Computed values

Ce2MnIr2 (C2/m) was studied in PBEsol, where its magnetic moment equals 0.00 μB/atom.